DFT results

When PdNi2BiIn6 (No. 6) is calculated with DFT-r2SCAN, the avg. NN distance at the Bi site (11 neighbors) is 3.549 Å.